DFT results

Compound & Symmetry & Case & Functional & Remark & Result \\
\hline
Si-for-Ga substitution at a Ga dangling bond with three N back-bonds near the interface of Si3N4 on polar Al0.25Ga0.75N surfaces & - & in the Al0.25Ga0.75N layer, 0.6 Å from its metal-polar (0001) boundary with Si3N4 (interface 1) & r²SCAN & one site in one model; the same calculation in HSE06 missed its lab check & energy of the +1/0 transition level relative to the valence-band edge of Al0.25Ga0.75N 1.97 eV \\
the gas-phase dissociative electron attachment e⁻ + V(SiMe3)Cl3 → V(SiMe3)Cl2 + Cl⁻ & - & - & ωB97M-V//ωB97X-D3(BJ) & not checked against measurements & 0 K thermochemical threshold energy -0.04 eV \\
TiN & Fm-3m & In migration by the interstitial mechanism & PBEsol on r2SCAN geometries & not checked against measurements & migration energy for three-dimensional diffusion 1.43 eV; solution energy at the highest saddle point, relative to bulk In 16.01 eV; energy of the true interstitial relative to the lowest-energy configuration, in which it occupies a host site 1.01 eV; diffusion barrier between interstitial sites, excluding paths that rest on a host atom's site 0.42 eV \\
ordered AlSb0.125As0.875 & #216 & iodine incorporated on the antimony sublattice (I_Sb), ordered alloy & DD-RSH-CAM & a further charge may be stable & maximum stable charge state, q_max 2 e; lowest stable charge state q 0.00 e \\
TiB$_{2}$ (titanium diboride) & P6/mmm, hexagonal & substitutional zinc impurity at the boron site & r²SCAN & - & Bader charge on Zn -0.60 e; atomic magnetic moment of zinc 0 μ_B; relaxation volume 10.3 Å^3; minimum Zn-B distance 1.92 Å; minimum Zn-Ti distance 2.45 Å \\
HfO4Si & #141 & hydrogen–aluminum defect pair (H_i–Al_Si), charge -1, spin 1/2, about C1 symmetry, nucleus: Al with 4 O at 1.73 to 1.75 Å and 1 H at 1.93 Å, part of the defect, 1.93 Å from the atom with the most spin & r2SCAN on HSE06 geometries & this charge is never the stable one & ²⁷Al CQ -8.57 MHz; site spin magnetisation (Voronoi-cell integration) 0.002 electrons \\
the reaction Sc(Me-amd)3* → Sc(CH3NC(CH3)NCH2)(Me-amd)2* + H* on Al/Sc-terminated Al3Sc(111) precovered with 6.9 CH3 per nm² & - & 2.03 nm² cell, Me-amd: N,N'-dimethylacetamidinate & rev-vdW-DF2 & this method missed its lab check on clean surfaces' barriers & energy barrier for the surface reaction from the adsorbed initial state 1.50 eV; TS energy vs. gas-phase reactant 0.63 eV \\
zinc-blende SZn & - & magnesium–vacancy pair moving on the zinc sublattice, path: the lowest for long-range travel, charge -2 & GGA-PBEsol & not checked against measurements & diffusion barrier 1.27 eV \\
zinc-blende InP & #216 & nickel incorporated on the indium sublattice (Ni_In), most stable configuration of each charge state & r²SCAN & - & lowest principal value of the force dipole tensor at defect charge q = -1, Fermi level at the top of the valence band (positive when it dilates the crystal) -9.7 eV; elastic dipole tensor, middle principal component, q = -1, EF at VBM, positive if the defect expands the lattice -9.7 eV; maximum eigenvalue of the elastic dipole tensor Pij for q = -1 and EF = E_VBM (positive = expansive) -5.5 eV \\
first transition state in the aqueous cleavage of the Si-O bond of Si(NH2)(OH)2-OSiH3 (a cluster model of silicon oxynitride) by H2PO4⁻ & - & 3 further explicit waters, etchant at 1 mol/L, associative path; at this point: Si-O forms and H transfer & B3LYP-D4/C-PCM & - & Si–O_LG distance (LG: leaving group) 1.619 Å; imaginary frequency magnitude 381 cm-1; d(Si–O) of the forming bond 2.670 Å; angle between the forming bond and the leaving-group bond 77 deg \\
MoOCl4* → MoCl4* + O* on H-precovered, Si-terminated Mo3Si(110) (14.8 H/nm²) & - & slab area 1.35 × 10⁻¹⁴ cm² per cell & harmonic transition-state theory on RPBE//rev-vdW-DF2 & the layer rearranges into a higher form than its reference, and a lower one may exist; it may split as it lands; the saddle has no imaginary mode on a rigid slab; the saddle is mainly another motion than the bond's breaking; may be too fast, as any rise to the separated fragments isn't counted & log10 of the forward rate coefficient in s⁻¹ at 200 °C 2.8; log10 of the forward rate coefficient in s⁻¹ at 300 °C 4.5; log10 of the forward rate coefficient in s⁻¹ at 400 °C 5.6 \\
NNb2 & #162 & hafnium diffusion via vacancies, replacing niobium, with a niobium-site vacancy as its partner & PBEsol on r2SCAN geometries & the same calculation in r2SCAN missed its lab check & Q at fixed vacancy concentration 3.19 eV \\